First-principles data

| Compound | Symmetry | Case | Functional | ¹¹⁵In nuclear quadrupole coupling constant [MHz] | Voronoi atomic spin population ρ [electrons] |
|---|---|---|---|---|---|
| bixbyite In2O3 | Ia-3 | vanadium (V, which isn't a vacancy) on In's site, charge 0, spin 1, on the In site with 6 O at a mean 2.19 Å, about C2 symmetry, nucleus: In with 6 O at 2.12 to 2.25 Å, 3.35 Å from the atom with the most spin, mean of 2 alike | DD-PBE0 on HSE06 geometries | -107 | 0.003 |